Calculated properties

r²SCAN gives a dilute solid solution of cadmium in Ge2Hf3 [P4/mbm] a heat of solution of cadmium on the germanium sublattice of 1.34 eV, a heat of solution of cadmium on the germanium sublattice at the solubility limit of 1.34 eV, a volume change per Cd atom substituting for Ge of 7.1 Å^3 and a Cd–vacancy binding energy for Cd on the Ge site of -0.19 eV.